Q: What does r2SCAN+rVV10 give for SiH3(NMe2) adsorbed on hydroxylated monoclinic HfO2(-111), with 2.3 terminal OH, 2.3 bridging OH and 2.3 H2O per nm² (molecular adsorbate, areal density 0.76 nm⁻²)?
A: The shortest interfacial N-Hf bond, adsorbate N to substrate Hf is 2.37 angstrom, the shortest interfacial H-Hf bond, adsorbate H to substrate Hf is 2.02 angstrom, the shortest interfacial Si-O bond, adsorbate Si to substrate O is 1.82 angstrom, the largest Δr(Si–H) upon adsorption is 0.208 angstrom, the largest Δr(Si–N) upon adsorption is 0.167 angstrom and the largest Δr(C–N) upon adsorption is 0.031 angstrom.